First-principles data

| Compound | Symmetry | System | Method | d_eff (1064 nm, best phase-matching direction) [pm/V] | Phase-matched figure of merit d_eff²/n³ at 1064 nm [pm²/V²] | Powder SHG coefficient at 1064 nm [pm/V] | Largest nonlinear optical coefficient d at 1064 nm with all waves polarised in the same direction [pm/V] |
|---|---|---|---|---|---|---|---|
| RbPb(CO3)F | P-6m2 | wavelength: 1064 | at 1064 nm, r²SCAN carried to HSE06's gap by Miller's rule | 5.42 | 5.513 | 4.52 | 6.55 |
| SrTa2V2O11 | #8 | wavelength: 1064 | at 1064 nm, r²SCAN carried to HSE06's gap by Miller's rule | 1.15 | 0.17 | 1.69 | 3.33 |
| Li2Tl2SiO4 | #5 | wavelength: 1064 | at 1064 nm, r²SCAN carried to HSE06's gap by Miller's rule | 5.81 | 4.24 | 6.86 | 11.44 |
| lead tetrafluoroberyllate | #121 | wavelength: 1064 | at 1064 nm, r²SCAN carried to HSE06's gap by Miller's rule | 0.91 | 0.20 | 0.79 | 1.07 |
| Pb2(BO3)F | P321 | wavelength: 1064 | at 1064 nm, r²SCAN carried to HSE06's gap by Miller's rule | 0.00 | 0.00 | 3.84 | 5.56 |